Calculated properties

Task: estimate the LDA result for blue gold (AuIn2).
Answer: lowest zone-center optical phonon frequency (negative if imaginary) 124.6 cm⁻¹

Q: What does rev-vdW-DF2 give for Ba4ZnCd in Cmmm?
A: The lowest zone-center optical phonon frequency (negative if imaginary) is -88.38 cm⁻¹.

Q: What does HSE give for CaNi2LiZn2 in P-3m1?
A: The lowest zone-center optical phonon frequency (negative if imaginary) is 55.61 cm⁻¹.

Q: What does PET-OMAD-S (machine-learned potential) give for CaGa2Se2Te2 in Cccm?
A: The lowest zone-center optical phonon frequency (negative if imaginary) is 37.60 cm⁻¹, the orientation-averaged phonon thermal conductivity at room temperature is 1.252 W m⁻¹ K⁻¹ and the orientation-averaged phonon thermal conductivity at room temperature for isotopically pure material is 1.266 W m⁻¹ K⁻¹.

Q: What does SevenNet-l3i5 (machine-learned potential) give for PdTe2 (palladium ditelluride) in P-3m1 (+1% axial strain in the [11-20] direction)?
A: The lowest zone-center optical phonon frequency (negative if imaginary) is 70.85 cm⁻¹.

Task: estimate the MACE-MPA-0 (machine-learned potential) result for CdNiSnSe4 in I-4 (lattice fixed to that of CdZnSnSe4).
Answer: lowest zone-center optical phonon frequency (negative if imaginary) 48.98 cm⁻¹

Task: estimate the r²SCAN result for CrC (chromium monocarbide) in Fm-3m ((110) in-plane biaxial strain of +1.6%, no out-of-plane cell relaxation).
Answer: lowest zone-center optical phonon frequency (negative if imaginary) 376.4 cm⁻¹

Q: What does MACE-MPA-0 (machine-learned potential) give for Hf4GaPb in I422 (lattice fixed to that of Hf4AlPb)?
A: The lowest zone-center optical phonon frequency (negative if imaginary) is 36.06 cm⁻¹.